HSE06 gives an O vacancy with added 2 H near the interface of amorphous ZrO2 on amorphous Al2O3 (0.1 Å into the amorphous Al2O3 from interface 1) (remark: one site in one model; a nearby site is lower; a lower state of another sort isn't counted; not checked against measurements) a total detachment energy of 2 H to free atoms at unchanged charge state 0 of 6.13 eV.
r2SCAN ΔSCF predicts that an O atom (neighbours In at 2.09 Å (which has 4 O), In at 2.12 Å (5 O), Zn at 2.17 Å (4 O), In at 2.18 Å (5 O); 2.32 Å from the defect) at an O vacancy (charge +2; the missing O was bonded to 2 In, 1 Ga and 1 Zn; nearest metals Ga at 2.1 Å, Zn at 2.4 Å, In at 2.4 Å, In at 2.7 Å and Ga at 3.0 Å) in amorphous In-Ga-Zn oxide (In:Ga:Zn = 2:1:2) (remark: not checked against measurements; a learned potential made the glass; includes a lasting rearrangement of the glass; without the cell's charged background, about 0.2 eV higher per unit of positive charge) has an O 1s core-level binding energy shift relative to the O average in the defect-free film of 0.47 eV.
LAK on r2SCAN geometries gives a Ga atom (bonded to 4 O; 3.24 Å from the defect) at interstitial H (charge -1; as H on metal; nearest metals Ga at 1.6 Å, Zn at 1.8 Å, Ga at 2.8 Å, Ga at 2.9 Å and In at 3.1 Å) in a-InGaZnO (In:Ga:Zn = 1:4:1) (remark: such values missed their lab check; a learned potential made the glass; usually not the lowest form at this charge; includes a lasting rearrangement of the glass; the sign means little, as η is near 1) a quadrupole interaction constant C_Q of the ⁷¹Ga nucleus of 12.8 MHz.
rev-vdW-DF2 gives Al(C2H5)2I* dissociating to Al(C2H5)2* + I* on Al/Cu-terminated η2-CuAl(001) (b < c < a) (remark: the saddle has no imaginary mode on a rigid slab) a d(Al–I) at the transition state for the bond being cleaved of 4.11 Å, a net atomic Bader charges summed over the adsorbate in the transition state of -0.35 e and a change in forward activation energy on including zero-point energy of -0.01 eV.